First-principles data

[PBE] Au2PbP2 in Cmcm (remark: without LO-TO splitting): highest zone-center phonon = 497 cm⁻¹
[PBE+D3(BJ)] α-tin(II) oxide in No. 129, (001) in-plane biaxial strain of -0.75% (remark: without LO-TO splitting): highest zone-center phonon = 463 cm⁻¹
[PET-OMat-S (machine-learned potential)] Cd2GaTaBi4 in No. 25: bulk modulus = 33 GPa
[PET-OMat-S (machine-learned potential)] HfTa2C2Si in No. 156: formation energy = -0.61 eV per atom